crystal	space group	functional	formation energy [eV per atom]
HfTeSe4	C2/m	r2SCAN+rVV10	-0.76
Ca4Ga3Sn	#25	r²SCAN	-0.60